DFT results

Formula, Space group, System, experiment, Functional, Remark, Result
BiSb3S6, -, atomically thin sheet, -, DFT (PBE), -, calculated lowest direct band-gap energy E_dir 1.338 eV
ordered In0.5Al0.5As0.25Sb0.75, Imm2, under 0.5 GPa pressure, -, r2SCAN meta-GGA, -, longest Sb bond length in the first coordination shell 3.043 Å; (V − V0)/V0 -1.020 %
SnSiO4, Cmmm, -, -, LDA (VWN), -, calculated lowest direct band-gap energy E_dir 2.097 eV
ordered InP0.5As0.5, P-4m2, -, -, SevenNet-l3i5 (machine-learned potential), -, average volume per atom 28.0 Å³ per atom
ordered Sn0.125Si0.875C, P3m1, -, -, GFN1-xTB (tight binding), -, calculated lowest direct band-gap energy E_dir 2.563 eV
Ba3PbMn4O12, P-3m1, -, -, PET-OMat-S (machine-learned potential), not the ground state, stiffness matrix element C44 51.60 GPa
LiV2O4, P21/m, -, -, DFT (PBEsol), -, magnetic moment per atom 0.43 μ_B/atom
rhombohedral BiFeO3, R3c, under 3 GPa pressure, "BiFeO3 (perovskite): saturation moment per atom = 0.01 μB (in a saturating field, 5 K, weak ferromagnetism of canted antiferromagnet, epitaxial film, SQUID magnetometry)", r2SCAN meta-GGA, -, magnetic moment per atom 0.00 μ_B/atom